DFT results

Formula  Space group  Case  Theory  Remark  Result
In₅Rh₂Ba  -  (010)-oriented slab, ~8 Å thick, indexed on the ordered crystal's axes, outermost In replaced by Ga  DFT (r2SCAN)  -  density of states within about 0.2 eV of the Fermi energy 0.464 states/eV per atom
Y4SiGeS2  I-4m2  (100) surface, 14.1 Å film  DFT (r2SCAN)  -  density of states within about 0.2 eV of the Fermi energy 0.178 states/eV per atom
Rh₃V₂Mg (110) surface  P4/mmm  8.0-Å-thick slab  r2SCAN+rVV10  doubtful  density of states within about 0.2 eV of the Fermi energy 0.881 states/eV per atom
MnGe  P6/mmm  (10-10) surface, 7.2 Å film  DFT (r2SCAN)  -  density of states within about 0.2 eV of the Fermi energy 0.527 states/eV per atom; spin polarization near the Fermi level -8.06 %; highest spin moment of any atom 3.121 μ_B
CaBaSb (100) surface  P4/nmm  12.3-Å-thick slab  HSE12s  -  density of states within about 0.2 eV of the Fermi energy 0.881 states/eV per atom
Ta₂PtS₆  C2/m  nanosheet, thickness of 2 layers  DFT (r2SCAN)  -  density of states within about 0.2 eV of the Fermi energy 0.110 states/eV per atom
Hf₄C₂AsTe  P6̄m2  -  hybrid DFT (HSE06)  -  density of states within about 0.2 eV of the Fermi energy 0.238 states/eV per atom
Ba2LaO3  Immm  (001) surface, 11.5 Å film  DFT-PBEsol  -  density of states within about 0.2 eV of the Fermi energy 0.335 states/eV per atom
In₃Pd₄Hf (100) surface  I4/mmm  11.6-Å-thick slab  DFT (r2SCAN)  -  density of states within about 0.2 eV of the Fermi energy 0.405 states/eV per atom
RuCo4Ni  Amm2  (110) surface, 6.4 Å film  hybrid DFT (HSE06)  -  density of states within about 0.2 eV of the Fermi energy 0.235 states/eV per atom; spin polarization near the Fermi level -7.88 %; highest spin moment of any atom 2.295 μ_B
ScAl2Si2  P-3m1  (0001) surface, 6.2 Å film  DFT-PBEsol  -  density of states within about 0.2 eV of the Fermi energy 0.533 states/eV per atom
Fe5Zn  Cmmm  (010) surface, 11.8 Å film  DFT (r2SCAN)  -  density of states within about 0.2 eV of the Fermi energy 0.622 states/eV per atom; spin polarization near the Fermi level -48.78 %; highest spin moment of any atom 2.911 μ_B
Ir₈Hf (110) surface  I4/mmm  11.6-Å-thick slab  hybrid DFT (HSE06)  -  density of states within about 0.2 eV of the Fermi energy 0.950 states/eV per atom
SnPtMg₂ (112̄0) surface  P6₃/mmc  11.5-Å-thick slab  DFT (r2SCAN)  doubtful  density of states within about 0.2 eV of the Fermi energy 0.221 states/eV per atom
In₄SbTe₃ (100) surface  I4/mmm  15.3-Å-thick slab  SOGGA  doubtful  density of states within about 0.2 eV of the Fermi energy 0.413 states/eV per atom
Sn₅Se₅S (100) surface  C2/m  12.2-Å-thick slab  DFT (LDA)  -  density of states within about 0.2 eV of the Fermi energy 0.624 states/eV per atom
SrBaGe₃  Cmcm  -  DFT (r2SCAN)  -  density of states within about 0.2 eV of the Fermi energy 0.502 states/eV per atom
ZnNiRhHf  I4̄m2  -  DFT-PBEsol  -  density of states within about 0.2 eV of the Fermi energy 0.345 states/eV per atom; avg. Fermi velocity vF 5.759 10⁵ m/s; G_VRH 63.12 GPa; Young's modulus (Voigt–Reuss–Hill average) 170.1 GPa; C11 225.0 GPa; C12 156.2 GPa
Ta5W4Pd  P4/mmm  -  DFT (r2SCAN)  -  density of states within about 0.2 eV of the Fermi energy 0.729 states/eV per atom
BiIrSc (110) surface  F4̄3m  4.5-Å-thick slab  vdW-DF3-opt1  -  density of states within about 0.2 eV of the Fermi energy 1.049 states/eV per atom
GaNiYb (001) surface  Pnma  7.3-Å-thick slab  DFT (r2SCAN)  doubtful  density of states within about 0.2 eV of the Fermi energy 1.861 states/eV per atom
Ag₇Pd₂ (0001) surface  P3̄1m  13.9-Å-thick slab  r2SCAN+SOC  doubtful  density of states within about 0.2 eV of the Fermi energy 0.259 states/eV per atom
SnInAu  F4̄3m  -  r2SCAN+SOC  -  density of states within about 0.2 eV of the Fermi energy 0.335 states/eV per atom; avg. Fermi velocity vF 10.57 10⁵ m/s
Al₄CuRu  -  (100)-oriented slab, about 12 Å thick, with nickel in place of the outermost aluminum  DFT-PBEsol  -  density of states within about 0.2 eV of the Fermi energy 0.523 states/eV per atom